First-principles data

According to B3LYP-D4/C-PCM with 12 explicit outer waters, aqueous [Bi(C2H5O7P2)(H2O)4] (roughly pentagonal bipyramidal, singlet, ligand bound by 1 alcohol O and 2 phosphoryl O, protonated at phosphoryl O ×2; ligand, in any protonation state: 1-hydroxyethane-1,1-diphosphonate) has a ⟨r(Bi–O_alc)⟩ of 2.265 Å, a mean bismuth–phosphoryl oxygen bond length of 2.385 Å, a mean Bi–O(H2O) bond length of 2.606 Å, a number of H-bonds donated to outer-shell waters of 8 and a nHB accepted from outer-shell waters of 9.